Simulation summary

| Crystal | System | Functional | Remark | Bader charge of Cu (ground state) [e] | Bader charge of Cu (with the core hole, counting its charge) [e] |
|---|---|---|---|---|---|
| bare Cu(111) | surface Cu atom (bonded to 9 Cu, and to Cl of the adsorbate; level with the adsorbate-free surface's top heavy atom; one of 3 alike) beside reacted SiMe2Cl2 (split into C2H6ClSi (on Cu) and Cl (on Cu)), coverage 1.14 per nm² | r²SCAN on r²SCAN+rVV10 geometries | other products may be lower | 0.13 | 0.64 |